Calculated properties

When Mo<sub>Nb</sub> in ordered Ta<sub>0.5</sub>Nb<sub>0.5</sub>Co<sub>2</sub> (F-43m, no. 216) (1 in every 4 substituted) is calculated with PBEsol (remark: doubtful), the M<sub>tot</sub> per cell is 2.127 Bohr magnetons and the maximum local spin moment is 0.150 Bohr magnetons.

We ran PBEsol+D3(BJ) on Si<sub>N</sub> in LiH<sub>2</sub>N (Fddd, no. 70) (doped with 25% silicon) and found that its M<sub>tot</sub> per cell is 1 Bohr magnetons and its maximum local spin moment is 0.244 Bohr magnetons.

We ran r2SCAN on N<sub>S</sub> (site 3 of 3) in ordered CdS<sub>0.75</sub>Se<sub>0.25</sub> (R3m, no. 160) (1 in every 12 substituted) (remark: doubtful) and found that its M<sub>tot</sub> per cell is 0.490 Bohr magnetons and its maximum local spin moment is 0.119 Bohr magnetons.

When C<sub>N</sub> (site 2 of 4) in Si<sub>2</sub>GeN<sub>4</sub> (P2<sub>1</sub>/m, no. 11) (1 in every 16 substituted) is calculated with r2SCAN, the M<sub>tot</sub> per cell is 1 Bohr magnetons and the maximum local spin moment is 0.399 Bohr magnetons.

We ran LAK on Al<sub>Pb</sub> in PbSi<sub>2</sub>N<sub>4</sub> (I-42d, no. 122) (1 in every 4 substituted) and found that its M<sub>tot</sub> per cell is 1 Bohr magnetons and its maximum local spin moment is 0.069 Bohr magnetons.

When H<sub>i</sub><sup>×</sup> in wurtzite aluminum nitride (periodic cell with 36 atoms) is calculated with revPBE, the M<sub>tot</sub> per cell is 1 Bohr magnetons and the maximum local spin moment is 0.188 Bohr magnetons.

When Co<sub>Nb</sub><sup>×</sup> in L12 NbCo<sub>3</sub> (Pm-3m, no. 221) (periodic cell with 32 atoms) is calculated with PBE, the M<sub>tot</sub> per cell is 17.8 Bohr magnetons and the maximum local spin moment is 1.940 Bohr magnetons.

We ran LDA on N<sub>O</sub> (site 3 of 4) in ordered Mg<sub>0.875</sub>Zn<sub>0.125</sub>O (Cmmm, no. 65) (1 in every 16 substituted) and found that its M<sub>tot</sub> per cell is 0.999 Bohr magnetons and its maximum local spin moment is 0.409 Bohr magnetons.

When V substituting for Ti (site 1 of 2) in HfTi3O8 (Immm) (1 in 9) is calculated with PBE, the M<sub>tot</sub> per cell is 1 Bohr magnetons.

We ran revTPSS on a neutral P-on-Hg antisite in K4HgP2 (R-3m) (28-atom cell) and found that its M<sub>tot</sub> per cell is 1 Bohr magnetons and its maximum local spin moment is 0.159 Bohr magnetons.

When Mo<sub>Te</sub><sup>×</sup> in hexagonal molybdenum ditelluride (+1% biaxial strain in the (0001) plane, 24-atom supercell) is calculated with r2SCAN+rVV10 (remark: doubtful), the M<sub>tot</sub> per cell is 0.222 Bohr magnetons and the maximum local spin moment is 0.183 Bohr magnetons.

We ran HSE03 on B<sub>C</sub> in a sheet of carbon (doped with 5.56% boron) (remark: doubtful: the k-mesh, or the interpolation on it, may be too coarse) and found that its M<sub>tot</sub> per cell is 0.000 Bohr magnetons and its maximum local spin moment is 0.000 Bohr magnetons.

When P<sub>Cl</sub><sup>×</sup> in a sheet of WPCl (periodic cell with 36 atoms) is calculated with LDA (remark: doubtful), the M<sub>tot</sub> per cell is 0.000 Bohr magnetons.

When Ag<sub>Zn</sub> (site 5 of 5) in Mg<sub>2</sub>Zn<sub>5</sub>O<sub>7</sub> (R3m, no. 160) (1 in every 15 substituted) is calculated with r2SCAN (remark: doubtful: the moment doesn't fit the electron count, so bands are partly filled on this k-mesh), the M<sub>tot</sub> per cell is 0.754 Bohr magnetons and the maximum local spin moment is 0.220 Bohr magnetons.

When a neutral Bi vacancy (next to 6 Se) in laitakarite (Bi4Se3) (R-3m) (28-atom cell) is calculated with HSE03 (remark: doubtful), the M<sub>tot</sub> per cell is 0.231 Bohr magnetons and the maximum local spin moment is 0.019 Bohr magnetons.

We ran LDA on Cu<sub>Mn</sub> in cubic perovskite rubidium manganese fluoride (1 in every 8 substituted) and found that its M<sub>tot</sub> per cell is 4 Bohr magnetons and its maximum local spin moment is 4.309 Bohr magnetons.